Simulation summary

- CoNi$_2$B [No. 62]: r²SCAN average volume per atom 9.2 Å³/atom
- Zn4Te3Se [I-42m]: r2SCAN's bands and phonons, by Fröhlich's formula dimensionless Fröhlich carrier–phonon coupling (greater of α$_e$ and α$_h$, r²SCAN phonons) 0.6
- TiGa3Si2 [Cmmm]: r²SCAN density 5.13 g/cm^3, energy above the convex hull of competing phases 54 meV per atom, E$_{coh}$ 3.98 eV per atom, density of states at the Fermi level 0.27 per eV per atom
- NaThFe$_4$Si$_4$ [No. 123]: r²SCAN formation energy per atom -0.27 eV per atom